Computed values

LiCaMgSiN3 [C2/m], T/K = 300 by r2SCAN => lattice thermal conductivity (a) 6.1 W/(m K), lattice thermal conductivity (b) 4.6 W/(m K), lattice thermal conductivity (c) 6.0 W/(m K)
Mg2CdZnO4 [I-42m], T/K = 300 by r2SCAN => lattice thermal conductivity 22 W/(m K), isotopically pure lattice thermal conductivity 23 W/(m K), lattice thermal conductivity in 100 nm grains 12 W/(m K), lattice thermal diffusivity 8.7 mm²/s, isochoric heat capacity 2.52 MJ/(m³ K), heat capacity weighted anharmonic linewidth percent of frequency 0.87
Rh2Al5 [P6_3/mmc], T/K = 600 by r2SCAN (remark: metallic, and in good metals electrons carry most of the heat; by r2SCAN, their part is 32 W/(m K) at 300 K; the lattice part leaves out scattering by electrons, so may be too high) => lattice thermal conductivity (a) 2.5 W/(m K), lattice thermal conductivity (b) 2.5 W/(m K), lattice thermal conductivity (c) 3.0 W/(m K)
LaYSe3 [Pnma], T/K = 600 by r2SCAN+rVV10 => lattice thermal conductivity 1.2 W/(m K), isotopically pure lattice thermal conductivity 1.2 W/(m K), lattice thermal conductivity in 100 nm grains 1.1 W/(m K), lattice thermal diffusivity 0.79 mm²/s, isochoric heat capacity 1.57 MJ/(m³ K), heat capacity weighted anharmonic linewidth percent of frequency 3.3